First-principles data

CH₃CH₂OH* → CH₃CHOH* + H* on Ir(111) with 2.5 Me-amd per nm² (1.61 nm² cell, Me-amd: N,N'-dimethylacetamidinate) was studied in optB88-vdW//rev-vdW-DF2 (remark: the same calculation in rev-vdW-DF2 missed its lab check on clean surfaces' barriers), where its intrinsic activation energy of the surface step, from the adsorbed reactant equals 0.96 eV and its Ea,rev (from separately adsorbed products) equals 0.89 eV.
SiHN(CH₃)₂* → SiN(CH₃)₂* + H* on the Ni/Si-terminated NiSi(010) surface (lattice parameters b < a < c) was studied in r2SCAN+rVV10//rev-vdW-DF2 (remark: the same calculation in rev-vdW-DF2 missed its lab check), where its intrinsic activation energy of the surface step, from the adsorbed reactant equals 0.92 eV.
Within RPBE//rev-vdW-DF2, H₂O(ads) → OH(ads) + H(ads) on Al/Cu-terminated θ-CuAl₂(101) is found to have an intrinsic activation energy of the surface step, from the adsorbed reactant of 0.50 eV and a saddle-point energy with respect to the gaseous reactant of 0.27 eV.
CH₂OH* → CH₂* + OH* on Co/Si-terminated CoSi₂(110) was studied in RPBE//rev-vdW-DF2, where its intrinsic activation energy of the surface step, from the adsorbed reactant equals 0.44 eV.